First-principles data

Compound & Space group & Case & Theory & Remark & Result \\
\hline
monoclinic HfO2 & P21/c & N on O's site, charge -1, at a 4-fold site of O, C1 symmetry & r2SCAN meta-GGA & - & mean distance from N to 4 Hf neighbours (for the defect's N) 2.136 Å; net spin moment 0 μB \\
ZrO2 (Pca2₁) doped with Ce at 6.25% of the cation sublattice & - & Zr30Ce2O64 SQS (one configuration), (111) film, in-plane strain -1% biaxial, single domain, long axis labelled 1, polarization axis labelled 3 with its sense taken from the fluorite parent & r2SCAN meta-GGA & not checked against measurements & piezoelectric constant d33,f of a clamped film (along its normal) -3.84 pm/V \\
zinc blende Al0.75Sc0.25N with La on 12.5% of the cation sites & - & stress-free, one quasi-random Al30Sc12La6N48 cell & DFT (PBEsol) & not checked against measurements & energy relative to the wurtzite phase 85.6 meV per formula unit \\
amorphous mixed oxide of indium, gallium and zinc in the atomic proportions 1:2:1 & - & O atom (of a hydroxyl; neighbours Zn at 1.92 Å (which has 4 O), Zn at 1.99 Å (5 O); H at 0.964 Å; 0.96 Å from the defect) at interstitial H (charge +1; as a hydroxyl; nearest metals Zn at 2.4 Å, Zn at 2.5 Å, Zn at 2.7 Å, Ga at 3.1 Å and Ga at 3.1 Å) & r2SCAN meta-GGA & such values missed their lab check; a learned potential made the glass; the sign means little, as η is near 1 & quadrupole coupling C_Q of ¹⁷O 7.51 MHz; field-gradient asymmetry η 0.85 \\
the gas-phase dissociation AlMe3(NH3) → AlMe2(NH3) + CH3 & - & - & B2GP-PLYP-D3(BJ)//ωB97X-D3(BJ) & not checked against measurements & bond dissociation energy at 0 K 3.61 eV \\
NiAl(110) slab, Al/Ni-terminated, with adsorbed atomic F & - & - & detailed balance with unit sticking on RPBE//rev-vdW-DF2 & the same calculation in rev-vdW-DF2 missed its lab check on binding energies & log10 of the desorption rate constant in s⁻¹ (200 °C) -32.7; log10 of the desorption rate constant in s⁻¹ (300 °C) -24.6; log10 of the desorption rate constant in s⁻¹ (400 °C) -18.8 \\
cobalt at the coincidence-lattice interface of copper (111) with the titanium-terminated (111) face of TiN & - & solute replacing the most open Cu atom, one per 0.66 nm², 4:3 surface-cell coincidence, 30° rotation, strain on TiN -2.4% and -2.4% & r2SCAN meta-GGA & not checked against measurements; an idealized interface, with no sites tried inside the TiN & segregation energy from a substitutional site in bulk Cu (negative if bound) -0.21 eV \\
La5Ru3Al2 & I213 & structure optimized with r2SCAN & LAK & - & ballistic conductance per area (across the (001) plane) 0.246 ×10¹⁵ S/m²; ballistic conductance per area (across the (110) plane) 0.242 ×10¹⁵ S/m²; ballistic conductance per area (across the (111) plane) 0.243 ×10¹⁵ S/m² \\